crystal  space group  case  method  work function Φ [eV]
cubic In₂NZr₆  Fm-3m, #225  (311)-oriented surface  r²SCAN  3.65
tetragonal PZr₃  P4₂/n, #86  (101)-oriented surface  r²SCAN  3.46